HfSiGe2 [#38] by PBEsol => calculated energy band gap 0.0 eV